Ir(111), with a quarter layer of O in fcc hollows (2×2), surface Ir atom (bonded to H and 12 Ir; 3.5 Å below the adsorbate-free surface's top heavy atom) beside reacted Ta(NMe2)5 (split into C10H28N5Ta (on Ir and O) and 2 × H (on Ir)), coverage 0.98 per nm² / r²SCAN on r²SCAN+rVV10 geometries (remark: other products may be lower) / Bader charge on Ir in the ground state: 0.06 e / Bader charge of Ir with the core hole (hole charge included): -0.10 e